Task: estimate the r2SCAN result for Mg₇Ge₉O₂₄ [P1].
Answer: enthalpy of formation -2.22 eV/atom

Q: What does r2SCAN give for Ni₃Zn₂B [P4₁32]?
A: The enthalpy of formation is -0.25 eV/atom.

Q: What does vdW-DF3-opt2 give for BaSbTe₂F [P2₁/m]?
A: The ρ_calc is 5.73 g/cm^3.

Q: What does r2SCAN+rVV10 give for Ac₂SbTe [P4/mmm]?
A: The mean atomic volume is 37.9 Å^3/atom.